r2SCAN gives TiCaTeO6 [Pna21, No. 33] a volume per atom of 12 Å^3/atom.